Simulation summary

Compound, Space group, Functional, Modulus of rigidity (G) [GPa], Young's modulus E [GPa]
Th5Ni2Sb4Te4, No. 82, r2SCAN+rVV10, 40, 101